Simulation summary

Calculations on Na2Li2P2S6 (C2/m) with HSE06 yield a theoretical bandgap energy of 3.69 eV.

Calculations on Sc<sub>2</sub>YLaS<sub>4</sub> (P2/m, #10) with HSE06 yield a theoretical bandgap energy of 0.00 eV.

With HSE06, we obtain for Cs3TaF8 (P63mc, No. 186) a theoretical bandgap energy of 6.20 eV.

With r2SCAN, we obtain for Sn<sub>2</sub>Au<sub>6</sub>Ca (P4/mmm, #123) a theoretical bandgap energy of 0.00 eV.

Calculations on Ru<sub>4</sub>TiSi<sub>3</sub> (Pmmm, #47) with HSE06 yield a theoretical bandgap energy of 0.00 eV.

Calculations on RhMnCs<sub>2</sub>H<sub>6</sub> (P-3m1, #164) with HSE06 yield a theoretical bandgap energy of 0.00 eV.

Calculations on MoKH<sub>2</sub>Cl<sub>8</sub> (P-1, #2) with HSE06 yield a theoretical bandgap energy of 1.56 eV.

Calculations on Ba<sub>8</sub>GeN<sub>2</sub> (C2/m, #12) with r²SCAN+rVV10 yield a theoretical bandgap energy of 0.00 eV.

Calculations on NiMgRbCl<sub>6</sub> (C2, #5) with HSE06 yield a theoretical bandgap energy of 1.48 eV.

Calculations on La2InRhO6 (P21/c) with HSE06 yield a theoretical bandgap energy of 3.09 eV.

Calculations on ScRuRhGe (F-43m) with HSE06 yield a theoretical bandgap energy of 0.00 eV.

With HSE06, we obtain for FrH<sub>2</sub>Cl (Pmmn, #59) a theoretical bandgap energy of 6.21 eV.

With HSE06, we obtain for HfCaNa<sub>2</sub>S<sub>4</sub> (P2/m, #10) a theoretical bandgap energy of 2.19 eV.

With r2SCAN, we obtain for AuCo<sub>2</sub>Y<sub>6</sub> (Immm, #71) a theoretical bandgap energy of 0.00 eV.

With HSE06, we obtain for Ni<sub>2</sub>NaRb<sub>2</sub>F<sub>7</sub> (I4/mmm, #139) a theoretical bandgap energy of 6.29 eV.

With HSE06, we obtain for TcNaRbCl<sub>6</sub> (P-31c, #163) a theoretical bandgap energy of 3.38 eV.

With HSE06, we obtain for TlTaS4 (C2/c) a theoretical bandgap energy of 1.67 eV.

Calculations on Zr(NH2)2F2 (C2/m) with HSE06 yield a theoretical bandgap energy of 4.22 eV.

Calculations on CsAlSnF6 (Cm) with HSE06 yield a theoretical bandgap energy of 5.72 eV.

Measurements on Lu2O3 (Ia-3) find a band gap of 5.5 eV. With HSE06, we obtain for hexagonal lutetium oxide a theoretical bandgap energy of 5.53 eV.

Calculations on K<sub>2</sub>MnSO<sub>4</sub>F<sub>3</sub> (P2<sub>1</sub>/c, #14) with HSE06 yield a theoretical bandgap energy of 3.53 eV.

Calculations on YAgMnCl6 (P-31c) with HSE06 yield a theoretical bandgap energy of 4.56 eV.

With HSE06, we obtain for Ga<sub>2</sub>BaBr<sub>6</sub> (R3, #146) a theoretical bandgap energy of 4.21 eV.

With HSE06, we obtain for GaCu<sub>3</sub>Te<sub>4</sub> (R3m, #160) a theoretical bandgap energy of 0.00 eV.

With HSE06, we obtain for C<sub>12</sub>H<sub>15</sub>NO<sub>4</sub> (P-1, #2) a theoretical bandgap energy of 2.35 eV.

Calculations on Pd<sub>8</sub>GeSb<sub>2</sub> (C2/m, #12) with r2SCAN yield a theoretical bandgap energy of 0.00 eV.

Calculations on HfMgN<sub>2</sub> (Pnma, #62) with r2SCAN yield a theoretical bandgap energy of 1.98 eV.

With HSE06, we obtain for NiMg<sub>30</sub>BiO<sub>32</sub> (Pmmm, #47) a theoretical bandgap energy of 2.06 eV.

With r2SCAN, we obtain for Zr5IrZn4 (P4/mmm) a theoretical bandgap energy of 0.00 eV.

With r²SCAN+U, we obtain for Li4NiTaO6 (C2) a theoretical bandgap energy of 0.77 eV.

With r²SCAN+rVV10, we obtain for Y4GeSiTe2 (P2/m) a theoretical bandgap energy of 0.00 eV.

Calculations on Cd(BrO<sub>3</sub>)<sub>2</sub>·2H<sub>2</sub>O (P2<sub>1</sub>2<sub>1</sub>2<sub>1</sub>, #19) with HSE06 yield a theoretical bandgap energy of 5.90 eV.